PtVSi in F-43m
functional: PET-OMat-S (machine-learned potential)
E_f: -0.37 eV atom⁻¹

ordered InSe0.5S0.5 in P-6m2, 0% unlike-species pairs, P-6m2 ordering
functional: PET-OMat-S+D3(BJ) (machine-learned potential)
E_f: -0.54 eV atom⁻¹

Zr2HfCN2 in P3m1
functional: SevenNet-l3i5 (machine-learned potential)
E_f: -1.52 eV atom⁻¹

calcite-type magnesium carbonate
functional: DFT (PBE)
E_f: -2.07 eV atom⁻¹
expt.: formation enthalpy -1112.9 kJ/mol (298 K)

MgMnBr4, sheet
functional: SevenNet-l3i5 (machine-learned potential)
E_f: -1.26 eV atom⁻¹

Hg-1223 (HgBa2Ca2Cu3O8)
functional: DFT (PBEsol)
E_f: -1.78 eV atom⁻¹

Au2InSb in P4/mmm
functional: r2SCAN meta-GGA
remark: doubtful: it includes the strain energy of another functional's geometry
E_f: 0.08 eV atom⁻¹

PbSrHfZrO6 in F-43m
functional: WC
E_f: -3.06 eV atom⁻¹

Sr2ScNbO6 in I4/mmm
functional: WC
remark: doubtful: it includes the strain energy of another functional's geometry
E_f: -3.35 eV atom⁻¹

ordered TiS0.5SeTe0.5 in P-3m1
functional: MACE-MPA-0 (machine-learned potential)
remark: doubtful: it includes the strain energy of another functional's geometry
E_f: -0.93 eV atom⁻¹

PtNiAl4 in I422
functional: r2SCAN meta-GGA
remark: doubtful: it includes the strain energy of another functional's geometry
E_f: -0.59 eV atom⁻¹

VMn2Al in Pm-3m
functional: MACE-MPA-0 (machine-learned potential)
E_f: -0.33 eV atom⁻¹

Cu2ZnHfO4 in P-3m1
functional: r2SCAN meta-GGA
remark: doubtful: it includes the strain energy of another functional's geometry
E_f: -1.63 eV atom⁻¹

rock-salt LuSe in Fm-3m
functional: r2SCAN+D4
E_f: -1.84 eV atom⁻¹

AlWN2 in P-3m1
functional: DFT (PBE)
remark: doubtful: it includes the strain energy of another functional's geometry
E_f: -0.57 eV atom⁻¹

In4SbAlN6 in P3m1
functional: PET-MAD-S 1.6 (machine-learned potential)
E_f: -0.10 eV atom⁻¹

tetraindium triselenide in R-3m
functional: PET-OMat-S (machine-learned potential)
remark: doubtful: it includes the strain energy of another functional's geometry
E_f: -0.39 eV atom⁻¹

tristrontium tellurate in R-3
functional: DFT (PBE)
remark: doubtful: it includes the strain energy of another functional's geometry
E_f: -2.17 eV atom⁻¹

NaPbVO4 in Pnma
functional: PBE+U
E_f: -2.15 eV atom⁻¹

CoGa2Te4 in P-42m
functional: PET-OMat-S (machine-learned potential)
E_f: -0.18 eV atom⁻¹

La3CI5 in P-1
functional: DFT (PBEsol)
E_f: -1.50 eV atom⁻¹

InCuP2O6 in C2
functional: PBE+D3
E_f: -1.50 eV atom⁻¹

Pb3HfTi2O9 in Cmmm
functional: DFT (PBEsol)
E_f: -2.47 eV atom⁻¹

In5AlN6 in P3m1
functional: PET-OMat-S (machine-learned potential)
E_f: -0.14 eV atom⁻¹